(010)-oriented Sc2Ru3Ga surface (Cmmm, no. 65)
functional: DFT (r2SCAN)
surface formation energy: 1.9 J m⁻²